Simulation summary

Within PBEsol, VNi₆Ge₆ (P6/mmm, #191) is found to have a transverse sound velocity v_t of the polycrystalline aggregate of 3.053 km s⁻¹ and a Debye temperature (elastic) of 435.3 K.

Within MACE-MPA-0+D3(BJ) (machine-learned potential), LaYTa₂O₈ (C2, #5) is found to have a transverse sound velocity v_t of the polycrystalline aggregate of 2.963 km s⁻¹ and a Debye temperature (elastic) of 418.4 K.

Within MACE-MPA-0 (machine-learned potential), Co₃Cu₂NiAl₆ (Pm, #6) is found to have a transverse sound velocity v_t of the polycrystalline aggregate of 3.477 km s⁻¹ and a Debye temperature (elastic) of 504.0 K.

Within PBEsol, ordered CuInSe₁.₅S₀.₅ (C2, #5) is found to have a transverse sound velocity v_t of the polycrystalline aggregate of 2.056 km s⁻¹ and a Debye temperature (elastic) of 241.0 K.

LuScCF₂ (C2/m, #12) was studied in PBEsol, where its transverse sound velocity v_t of the polycrystalline aggregate equals 3.003 km s⁻¹ and its Debye temperature (elastic) equals 421.4 K.

IrCo₂ (P6̄m2, #187) was studied in PBEsol (remark: not the ground state), where its transverse sound velocity v_t of the polycrystalline aggregate equals 3.071 km s⁻¹ and its Debye temperature (elastic) equals 446.1 K.

BaSr₂Cu₃As₃ (R32, #155) was studied in PET-MAD-S 1.6 (machine-learned potential), where its transverse sound velocity v_t of the polycrystalline aggregate equals 2.518 km s⁻¹ and its Debye temperature (elastic) equals 290.3 K.

Within PET-OMAD-S (machine-learned potential), ordered Hf₄Al₁.₅Ga₀.₅S (P1, #1) (remark: doubtful: it relaxed to a cell whose proportions differ from the given one's by over 8%) is found to have a transverse sound velocity v_t of the polycrystalline aggregate of 2.343 km s⁻¹ and a Debye temperature (elastic) of 293.3 K.

Cu4Sn2Te5S (P1) was studied in SevenNet-0 (machine-learned potential), where its transverse sound velocity v_t of the polycrystalline aggregate equals 1.260 km s⁻¹ and its Debye temperature (elastic) equals 140.1 K.

Within SevenNet-l3i5+D3(BJ) (machine-learned potential), ordered Sn₁.₅Si₁.₅N₄ (Imm2, #44) is found to have a transverse sound velocity v_t of the polycrystalline aggregate of 4.073 km s⁻¹ and a Debye temperature (elastic) of 612.4 K.

Within PBEsol, LaScV₂O₈ (I4̄m2, #119) is found to have a transverse sound velocity v_t of the polycrystalline aggregate of 3.121 km s⁻¹ and a Debye temperature (elastic) of 441.3 K.

Within PET-OMat-S (machine-learned potential), Cu₄Sn₃Pb₅ (P4̄3m, #215) is found to have a transverse sound velocity v_t of the polycrystalline aggregate of 1.339 km s⁻¹ and a Debye temperature (elastic) of 154.2 K.